r²SCAN+rVV10 predicts that tantalum vanadium telluride (TaVTe3) [C2/m, No. 12] has a ⟨V_Bader⟩(Ta) of 16.0 Å^3, a ⟨V_Bader⟩(V) of 11.9 Å^3 and a ⟨V_Bader⟩(Te) of 33.6 Å^3.
r²SCAN+U gives 6H-strontium manganese trioxide a ⟨V_Bader⟩(Sr) of 15.3 Å^3, a ⟨V_Bader⟩(Mn) of 6.4 Å^3 and a ⟨V_Bader⟩(O) of 11.7 Å^3.
DFT (r2SCAN) gives sodium plutonium titanium selenide (Na2PuTiSe4) [P2/m, No. 10] a ⟨V_Bader⟩(Na) of 9.5 Å^3, a ⟨V_Bader⟩(Pu) of 20.4 Å^3, a ⟨V_Bader⟩(Ti) of 11.6 Å^3 and a ⟨V_Bader⟩(Se) of 35.1 Å^3.
r²SCAN+U predicts that copper chromium oxide (CuCr2O6) [P-1, No. 2] has a ⟨V_Bader⟩(Cu) of 9.9 Å^3, a ⟨V_Bader⟩(Cr) of 7.1 Å^3 and a ⟨V_Bader⟩(O) of 14.2 Å^3.